* Ba2CaRuO6 [I4/m], neutral oxygen vacancy (site 1 of 2), 30-atom cell, from the pure elements: DFT-HSE06 (remark: not the ground state; doubtful: it includes the strain energy of another functional's geometry) defect formation energy 0.85 eV
* CaLaNi4In2 [Pmm2], neutral Ni-on-Ca antisite, 32-atom cell, from the pure elements: DFT-HSE06 (remark: doubtful: it includes the strain energy of another functional's geometry) defect formation energy 2.33 eV
* Co6Hf2ZrSi6 [C2/m], neutral zirconium-on-hafnium antisite, 30-atom cell, from the pure elements: DFT-HSE06 (remark: doubtful: it includes the strain energy of another functional's geometry) defect formation energy -0.30 eV
* InGaAl2N4 [P3m1], neutral aluminum-on-gallium antisite (site 1 of 2), 48-atom cell, from the pure elements: DFT-HSE06 (remark: doubtful: it includes the strain energy of another functional's geometry) defect formation energy -1.82 eV
* Sn5Ge9Si2 [Cm], neutral germanium vacancy (site 7 of 9), 48-atom cell, from the pure elements: DFT-PBEsol defect formation energy 2.25 eV
* Ta3B2As [P6_3/mmc], neutral arsenic-on-boron antisite, 36-atom cell, from the pure elements: DFT-PBEsol defect formation energy 2.30 eV
* ZrV4Ru5 [P4/mmm], neutral hydrogen at an interstitial site, 40-atom cell, from the pure elements: PET-MAD-S 1.6 (machine-learned potential) defect formation energy -0.27 eV
* Zn8S5Te3 [Cm], neutral tellurium vacancy (site 2 of 3), 32-atom cell, from the pure elements: DFT-r2SCAN defect formation energy 2.71 eV